Calculated properties

At the r²SCAN level, RhCeSi2 (space group No. 63) shows a mean Bader basin volume (Ce) of 20.0 Å³, a mean Bader basin volume (Rh) of 20.4 Å³ and a mean Bader basin volume (Si) of 16.8 Å³.